Calculated properties

Q: What does DFT (PBEsol) give for NbO2 in P-4?
A: The crystal density is 4.57 g/cm³, the ΔE vs. competing phases is 131 meV per atom and the density of states at the Fermi energy is 0.30 per eV per atom.
In experiments on NbO2 (tetragonal, I41/a), the density is 5.9 g/cm³ (theoretical density).

Task: estimate the r²SCAN+rVV10 result for Sc2SbTe5 in C2/m, No. 12.
Answer: crystal density 5.59 g/cm³, ΔE vs. competing phases 26 meV per atom and cohesion energy 3.88 eV atom⁻¹